DFT results

1. SrPdCd$_{4}$ (F$\bar{4}$3m): LAK cell volume per atom 24.5 Å^3/atom
2. Bi2Se2Te (I4/mmm): r2SCAN density of states N(E) averaged over approximately E$_{F}$ ± 0.2 eV 0.290 states/eV per atom
3. Ta$_{2}$NbIr (Fm$\bar{3}$m): PBEsol+DMFT highest long-lived on-site d-electron moment in the paramagnetic (PM) phase 0.000 Bohr magnetons, largest unscreened (instantaneous) d-shell local moment 1.669 Bohr magnetons, effective mass enhancement 1.018
4. SrGe$_{4}$O$_{9}$ (C2): r²SCAN+rVV10 (remark: doubtful) hole effective mass (harmonic mean over directions) 3.401 m₀
5. Ba2PbF6 (Immm), -0.8% biaxial strain in the (010) plane: optB88-vdW softest optical mode frequency at q = 0 (negative if unstable) 61.71 cm-1
6. RhTeS$_{2}$ (C2/m), under biaxial strain of +2.4% in the (001) plane, other dimensions fixed: r2SCAN density of states N(E) averaged over approximately E$_{F}$ ± 0.2 eV 0.315 states/eV per atom, mean magnitude of the group velocity on the Fermi surface 5.789 10⁵ m/s, strain energy E$_{s}$ 15.01 meV per atom, ⟨σ$_{∥}$⟩ (tension positive) 4.459 GPa
7. CaZnPN (P4/nmm): PBEsol cell volume per atom 15.4 Å^3/atom
8. ZrSiC$_{2}$ (P3m1), biaxial ε$_{∥}$ = -2.4%, (0001) plane: PBEsol cell volume per atom 12.8 Å^3/atom
9. Zr2Pt2GePb (R3m): B3PW91 computed smallest direct gap 2.168 eV
10. ordered Sn$_{0.25}$Ge$_{0.625}$Si$_{0.125}$ (P3m1): LDA cell volume per atom 24.2 Å^3/atom
11. ordered Al$_{0.8}$Ga$_{0.2}$N (R$\bar{3}$m): PBEsol (remark: doubtful) mean κ$_{lat}$ (T = 300 K) 22.02 W/m-K, c-axis lattice thermal conductivity at 300 K 14.02 W/m-K, directionally averaged lattice thermal conductivity at 300 K without isotope scattering 22.12 W/m-K
12. HgMg$_{3}$Se$_{3}$Te (P3m1): r2SCAN (remark: without LO-TO splitting) highest Γ-point phonon frequency 293 cm-1
13. gray As (R$\bar{3}$m), -3% strain along the [11$\bar{2}$0] axis, no transverse cell relaxation: HSE06+D3(BJ) (remark: without LO-TO splitting) highest Γ-point phonon frequency 263 cm-1 [observed: unstrained As (R-3m): highest zone-centre phonon = 257 cm⁻¹ (A1g mode, crystalline arsenic, Raman)]
14. In$_{4}$Al$_{2}$AsP$_{5}$ (P3m1): r2SCAN cell volume per atom 24.3 Å^3/atom
15. ordered La$_{3}$As$_{1.5}$P$_{0.5}$ (Cm), +1.5% strain along the [100] axis, no transverse cell relaxation: HSE06 computed energy gap 0.00 eV
16. Mg$_{2}$Cd$_{2}$Se$_{3}$S (P1): r2SCAN average distance from Se to its 4 nearest neighbors 2.623 Å
17. PtN$_{2}$ (Pa$\bar{3}$), biaxial ε$_{∥}$ = +0.8%, (001) plane: PET-MAD-S 1.6 (machine-learned potential) cell volume per atom 9.5 Å^3/atom
18. Na$_{2}$AgSb (Cmcm): PET-OMAD-S+D3(BJ) (machine-learned potential) mean κ$_{lat}$ (T = 300 K) 1.644 W/m-K, directionally averaged lattice thermal conductivity at 300 K without isotope scattering 1.646 W/m-K
19. Ti$_{5}$Al (Cmmm): r2SCAN unit cell dimension a 4.072 Å, cell parameter along the b axis 12.26 Å, unit-cell parameter c 4.051 Å, theoretical density 4.374 g/cc, average nearest-neighbour interatomic distance 2.868 Å, average distance from Al to its 12 nearest neighbors 2.872 Å
20. hafnon (HfSiO$_{4}$), biaxial ε$_{∥}$ = +2%, (110) plane: PBEsol softest optical mode frequency at q = 0 (negative if unstable) 141.6 cm-1
21. MoVSe$_{2}$Te$_{2}$ (P3m1): SCAN+rVV10 net magnetization 0.16 Bohr magnetons per atom
22. LaRuCuB2 (I-4m2): HSE06 cell volume per atom 14.5 Å^3/atom
23. MoPt (Pmma), +2.4% shear strain between [010] and [001]: MEAM (force field) (remark: without LO-TO splitting) highest Γ-point phonon frequency 338 cm-1
24. In$_{2}$Ga$_{3}$AlN$_{6}$ (P3m1): PBEsol second-order elastic constant C$_{13}$ 94.25 GPa, second-order elastic constant C$_{33}$ 343.4 GPa, second-order elastic constant C$_{44}$ 67.35 GPa, Hill-averaged Poisson ratio 0.288, Vickers hardness (empirical model) 12.42 GPa, polycrystalline longitudinal sound velocity 6.746 km/s